{"compound": "monoclinic RbAsF₄", "space_group": "C2, No. 5", "method": "rev-vdW-DF2", "remark": "doubtful: it includes the strain energy of another functional's geometry", "ΔEf [eV atom⁻¹]": -2.38}
{"compound": "CCl3F3Si", "space_group": "C2/m", "method": "r2SCAN+rVV10+SOC", "ΔEf [eV atom⁻¹]": -1.60}
{"compound": "tetragonal Sr₂Pd₃AuBi₄", "space_group": "P-4m2, No. 115", "method": "r²SCAN", "ΔEf [eV atom⁻¹]": -0.59}
{"compound": "YMn2B6", "space_group": "Immm", "method": "TM", "remark": "doubtful: it includes the strain energy of another functional's geometry", "ΔEf [eV atom⁻¹]": -0.61}